Calculated properties

- bare TiN(100) surface, surface Ti atom (bonded to 5 N, and to O of the adsorbate; 0.3 Å above the adsorbate-free surface's top heavy atom) beside intact adsorbed MoOCl4, at a coverage of 0.86/nm²: r2SCAN on r2SCAN+rVV10 geometries (remark: partly dissociated, with a bond stretched by over 18%; may be in another magnetic state; may include a change of magnetic state) Ti Bader charge (core-hole state, incl. hole charge) 1.62 e, spin magnetic moment localised on the titanium site with the core-level vacancy present -1.55 μB
- hydroxylated anatase TiO2(001), with 4.7 terminal OH per nm², surface Ti atom (bonded to 4 O, and to S of the adsorbate; 1.5 Å below the adsorbate-free surface's top heavy atom) beside the adsorbed product of the step OH* + H2S → SH* + H2O, coverage 0.78 per nm²: r2SCAN on r2SCAN+rVV10 geometries (remark: the real surface's full reconstruction is left out; the product may have lower forms) ground-state q_Bader(Ti) 2.19 e, Ti Bader charge (core-hole state, incl. hole charge) 1.95 e
- TiSi (Pnma), FeB prototype, axes ordered b < c < a: r2SCAN QTAIM atomic charge of Ti surrounded by 7 Si 1.22 e, net Bader atomic charge of Si, site with 2 Si plus 7 Ti nearest neighbors -1.22 e
- bixbyite In2O3, N–Ti complex (NO–TiIn), charge 0, on the In site with 6 O at 2.13 to 2.23 Å, atom: Ti with 1 N at 1.86 Å and 5 O at 2.00 to 2.32 Å, part of the defect: r2SCAN Ti Bader charge q (ground state) 2.22 e